formula, symmetry, method, result
In2BaTe2S2, No. 66, r2SCAN and r2SCAN+rVV10, static permittivity 10.7
Al9Si2O19B, No. 8, r²SCAN, elastic constant (C46) 5.7 GPa